a-InGaZnO4 cooled at a rate of 270 × 10¹² K/s, O atom (of a hydroxyl; neighbours Zn at 1.95 Å (which has 4 O), Zn at 2.11 Å (5 O), In at 2.35 Å (5 O); H at 0.972 Å; 0.97 Å from the defect) at interstitial H (charge -1; as a hydroxyl; nearest metals Zn at 2.4 Å, Zn at 2.5 Å, In at 2.7 Å, In at 2.8 Å and Ga at 3.2 Å) by HSE06 ΔSCF on r2SCAN geometries (remark: a learned potential made the glass; metals trap two of the electrons, and in HSE06 such forms are almost never as stable as charge +1; without the cell's charged background, about 0.2 eV higher per unit of positive charge) -> O 1s core-level shift (CLS) from the mean O binding energy in the pristine film 1.40 eV
α-quartz SiO2 in P3221, Hf on Si's site next to interstitial O, charge 0, atom: O with 1 O at 1.54 Å, 1 Si at 1.69 Å and 1 Hf at 2.14 Å, bonded to the defect's own O by HSE06 ΔSCF on r2SCAN geometries (remark: such values missed their lab check) -> binding-energy shift of the O 1s photoemission peak from its position in the defect-free material 1.66 eV